Simulation summary

r²SCAN+D4 run on CP2O3NF3 in P1 finished: formation energy per atom = -1.76 eV atom⁻¹
DFT-r2SCAN run on LuScPt2In in P4/mbm, NSP calculation finished: formation energy per atom = -1.16 eV atom⁻¹
DFT-r2SCAN run on Lu6FeTl2 in P-62m finished: formation energy per atom = -0.21 eV atom⁻¹
r²SCAN+rVV10 run on 1T-platinum(IV) selenide in P-3m1 finished: formation energy per atom = -0.44 eV atom⁻¹
r²SCAN+rVV10 run on Cs3AuPbGe3 in Pmn21 finished: formation energy per atom = -0.33 eV atom⁻¹
r²SCAN+rVV10 run on Tl3BaCl5 in P212121 finished: formation energy per atom = -1.80 eV atom⁻¹
DFT-PBE run on ThCo2B2 in I4/mmm finished: formation energy per atom = -0.55 eV atom⁻¹
DFT-r2SCAN run on Mg5Tl in Cm, NSP calculation finished: formation energy per atom = 0.00 eV atom⁻¹